Calculated properties

## C interstitial near the interface of SiO₂ on both c-plane faces of 4H-SiC (model no. 3), 5.0 Å into the amorphous SiO2 from interface 2, the C face, (000-1), of 4H-SiC against SiO2, bonded to 1 O + 1 Si at charge +2, bonded to 1 O + 2 Si at charge -2
HISS results
remark: one site in one model; one charge is only metastable; includes a wider rearrangement of the stack; the defect moves or rebonds away from this site; the same calculation in HSE06 missed its lab check
-1/-2 CTL referenced to the 4H-SiC VBM: 5.08 eV